Calculated properties

| formula | space group | functional | remark | enthalpy of formation [eV atom⁻¹] |
|---|---|---|---|---|
| tantalum tungsten selenide TaW$_3$Se$_8$ | P$\bar{6}$m2 | PBE+D3(BJ) | - | -0.61 |
| Li4Zn4As3P | P-43m | DFT-LDA | - | -0.52 |
| intermetallic GaAl | Cm | GGA-PBE | doubtful: it includes the strain energy of another functional's geometry | 0.05 |
| KCuNb2O6 | R32 | r²SCAN | - | -2.41 |
| Ga$_4$Al$_2$N$_4$SbP | Cm | GGA-PBE | - | -0.32 |
| Ga$_2$InAsSb$_2$ | I$\bar{4}$m2 | PBE+D3(BJ) | doubtful: it includes the strain energy of another functional's geometry | 0.03 |
| TaNbP2 | Pmm2 | GGA-PBEsol | - | -1.07 |
| molybdenum chromium silicide MoCr$_2$Si$_6$ | C222 | PET-OMat-S (machine-learned potential) | - | -0.35 |